{"compound": "As1 Zn1", "space_group": "Pbca", "system": "Si_{As} center", "method": "DD-RSH-CAM", "(-1/0) defect level above the top of the valence band [eV]": 0.00, "(-1/0) defect level below the bottom of the conduction band [eV]": 0.86}
{"compound": "Cl6 Cs2 Li1 Sc1", "space_group": "R-3m", "system": "Liᵢ center, at the chemical potential limit most favorable to the defect", "method": "r2SCAN+rVV10 with HSE06 band edges", "remark": "further charges may be stable", "defect formation energy with E_F halfway between the VBM and CBM [eV]": -0.93}